At the r2SCAN+rVV10 level, W₂Ru (I4/mmm) shows a formation energy of 0.27 eV per atom. According to r²SCAN, TaWCo₃Cu (R3m) has a formation energy of 0.03 eV per atom. At the r2SCAN+D3(BJ) level, Ta₂HgBr₆ (C2/m) shows a formation energy of -0.94 eV per atom. According to rMS-RPBEl, PuSi2 (P6/mmm) (remark: not the ground state) has a formation energy of -0.51 eV per atom.